DFT results

compound	symmetry	case	functional	remark	vertical shift from the bulk lattice site (positive towards the vacuum) [Å]	displacement parallel to the surface from the ideal bulk site [Å]	QTAIM atomic charge [e]	minimum P-Ta distance [Å]
tetragonal TaP	I41md	(100) face, NbAs-type structure, 16.6 Å slab, relaxed in the 1×1 cell, a cut that shares one atomic plane's atoms between the two sides, with Ta and P outermost on both sides, on one of the slab's two faces, for the P atom 0.57 Å below the outermost atom	DFT-r2SCAN	r2SCAN probably overstates the clean faces' magnetism; the clean faces are a reconstruction, which may need heat to form	0.90	2.13	-1.14	2.492